Computed values

ZrSiO4 (space group I41/amd), P on Si's site next to P on Si's site, charge +1, spin 1/2, about Cs symmetry, nucleus: Si with 4 O at 1.61 to 1.63 Å, 3.65 Å from the atom with the most spin, mean of 2 alike; HSE06 (remark: this charge is never the stable one); net spin on the atom (in its Voronoi cell): 0.005 electrons; net p spin on the atom (in its PAW sphere): 0.002 electrons; net d spin on the atom (in its PAW sphere): 0.002 electrons
monoclinic HfO2 (space group P21/c), Ca on Hf's site next to W on Hf's site, charge -1, spin 1/2, about C1 symmetry, nucleus: Hf with 7 O at 2.03 to 2.33 Å, 3.4 Å from the atom with the most spin; HSE06; net spin on the atom (in its Voronoi cell): 0.008 electrons; net d spin on the atom (in its PAW sphere): 0.007 electrons
4H-SiC (space group P63mc), F on C's site next to vanadium (V, which isn't a vacancy) on Si's site, 4H polytype, charge +1, spin 3/2, on the hexagonal site of C and the quasi-cubic site of Si, about C1 symmetry, nucleus: Si with 4 C at 1.87 to 1.89 Å, 5.31 Å from the atom with the most spin; r2SCAN on HSE06 geometries (remark: this charge is never the stable one; a state with opposed spins is lower; the ground state is unsure); net spin on the atom (in its Voronoi cell): 0.026 electrons
hexagonal lanthanum oxide (space group P3̄m1, No. 164), (Hf_La + Y_La) complex, charge 0, spin 1/2, about C1 symmetry, nucleus: La with 7 O at 2.37 to 3.14 Å, with the most spin; r2SCAN on HSE06 geometries; net spin on the atom (in its Voronoi cell): 0.137 electrons
germanium (Ge), (Bi_Ge + P_Ge) complex, at the measured lattice, charge +1, spin 1/2, about Cs symmetry, nucleus: Ge with 3 Ge at 2.43 Å and 1 Bi at 2.70 Å, 4.48 Å from the atom with the most spin; PBEsol on HSE06 geometries (remark: this charge is never the stable one); net spin on the atom (in its Voronoi cell): 0.045 electrons
silicon (Si), (Bi_Si + Nᵢ) complex, charge +1, spin 1/2, about Cs symmetry, nucleus: Si with 4 Si at 2.36 Å, 9.56 Å from the atom with the most spin; DD-PBE0 on HSE06 geometries (remark: sensitive to the k-mesh); net spin on the atom (in its Voronoi cell): 0.019 electrons
beta-Si3N4 (space group P63/m), Hf on Si's site next to Hf on Si's site, charge -1, spin 1/2, about C1 symmetry, nucleus: Si with 4 N at 1.66 to 1.74 Å, 3.06 Å from the atom with the most spin; PBEsol on HSE06 geometries; net spin on the atom (in its Voronoi cell): 0.011 electrons
HfSiO4 (space group I41/amd), La on Hf's site next to interstitial H, charge -1, spin 1/2, about C1 symmetry, nucleus: La with 8 O at 2.31 to 2.50 Å and 1 H at 2.62 Å, part of the defect, 2.62 Å from the atom with the most spin; DD-PBE0 on HSE06 geometries (remark: this charge is never the stable one); net spin on the atom (in its Voronoi cell): -0.003 electrons